Within r2SCAN+rVV10, tetragonal copper iron disulfide (space group P-4m2) is found to have a density-of-states mass of the electrons of 1.73 mₑ, an electron mass in the lightest direction of 1.22 mₑ, an electron mass in the heaviest direction of 1.77 mₑ, an electrons' distance to the next band at their edge of 0.32 eV, a density-of-states mass of the holes of 4.32 mₑ and a hole mass in the lightest direction of 1.08 mₑ.
Within r2SCAN meta-GGA, hexagonal Rh₃LuB₂ (space group P6/mmm) is found to have a formation energy of -0.76 eV/atom.